compound & system & theory & remark & deformation energy of the surface [eV] & deformation energy of the adsorbate [eV] & interaction energy of the deformed adsorbate and surface [eV] & nonlocal dispersion term of the adsorption energy [eV] \\
\hline
Hf(OiPr)4 adsorbed on dried amorphous SiO2, with strained, exposed Si and 1.4 free OH per nm² & adsorbed without dissociation, 0.34/nm² & r2SCAN+rVV10 & one small patch, and a learned potential made the glass; the surface is metastable, as it has a lower form; at best metastable, as a reacted form is lower in r2SCAN+rVV10 & 2.48 & 1.25 & -7.26 & -0.79 \\